First-principles data

crystal & symmetry & system & functional & remark & surface energy σ [J/m²] \\
\hline
(31-2) Ni$_{4}$ZnO$_{5}$ surface & C2/m, #12 & - & r²SCAN & - & 1.06 \\
(100) Ce$_{2}$Te$_{3}$ surface & Pnma, #62 & - & r²SCAN & - & 0.46 \\
ZnAlON & Pmc21 & (010) surface & r²SCAN & - & 1.75 \\
(211) TiZr$_{4}$HfSi$_{4}$ surface & P4/m, #83 & - & r²SCAN & - & 1.97 \\
(11-20) AgSrSb surface & P6$_{3}$/mmc, #194 & - & r²SCAN & - & 0.70 \\
Y3CuSn2 & Pnma & (201) surface & r²SCAN+rVV10 & - & 1.34 \\
(10-12) AlCr$_{3}$C$_{2}$ surface & P6$_{3}$/mmc, #194 & - & r²SCAN & - & 1.85 \\
(112) CrCuO$_{4}$ surface & Cmcm, #63 & - & r²SCAN & - & 0.39 \\
(010) Ga$_{7}$RuB$_{8}$F$_{32}$ surface & P1, #1 & - & r²SCAN & may be polar & 0.14 \\
K4CdAs2 & R-3m & (0001) surface & r²SCAN+rVV10 & - & 0.22 \\
(111) Au$_{3}$Ca$_{2}$As surface & Cmce, #64 & - & r²SCAN & - & 0.61 \\
LiGa3As2Te2 & P-4m2 & (001) surface & r²SCAN+rVV10 & may be polar & 0.66 \\
(100) TaTi$_{7}$N$_{8}$ surface & Fm-3m, #225 & - & r²SCAN & - & 1.50 \\
LaNiZn & P-62m & (10-12) surface, no spin & r²SCAN & - & 1.00 \\
(111) cubic N$_{2}$O$_{4}$ surface & Im-3, #204 & - & r²SCAN+rVV10 & - & 0.15 \\
Hf7WN8 & Fm-3m & (311) surface & r²SCAN+rVV10 & - & 2.40 \\
(10-12) AlB2-type ScB$_{2}$ surface & P6/mmm, #191 & - & r²SCAN & - & 3.07 \\
(112) Ti$_{8}$MgCa$_{7}$O$_{24}$ surface & I-4m2, #119 & - & r²SCAN & - & 1.45 \\
(211) Cu3Au-type Zn$_{3}$Ti surface & - & - & r²SCAN & - & 1.69 \\
Nb3C & Pmmn & (021) surface & r²SCAN & - & 2.54 \\
(100) V$_{4}$MnNiO$_{12}$ surface & C2, #5 & - & r²SCAN+U & - & 0.57 \\
(110) Cu$_{8}$Ge surface & I4/mmm, #139 & - & r²SCAN & - & 1.49 \\
(015) Pd$_{4}$BaB surface & Pnma, #62 & - & r²SCAN & - & 1.14 \\
(100) Bi$_{3}$Sr$_{4}$ surface & I-43d, #220 & - & r²SCAN & - & 0.48 \\
(111) Mo$_{4}$NbSi$_{3}$ surface & I4/mcm, #140 & - & r²SCAN & - & 2.42 \\
(111) WTa surface & Cmmm, #65 & - & r²SCAN+rVV10 & - & 3.36 \\
(111) Al$_{2}$Nb$_{4}$C surface & Fd-3m, #227 & - & r²SCAN & - & 2.12 \\
(0001) Zr$_{3}$Hf surface & P6$_{3}$/mmc, #194 & - & r²SCAN & - & 1.82 \\
(10-1) Al$_{2}$ZnSe$_{2}$S$_{2}$ surface & C2, #5 & - & r²SCAN & - & 0.62 \\
(001) AlCuNi surface & Cmcm, #63 & spin-restricted & RPBE & - & 1.63 \\
(001) PdGdRbO$_{3}$ surface & C2/m, #12 & - & r²SCAN+rVV10 & - & 0.55 \\
(310) Ga$_{3}$Sc$_{5}$ surface & I4/mcm, #140 & - & r²SCAN+rVV10 & - & 1.58 \\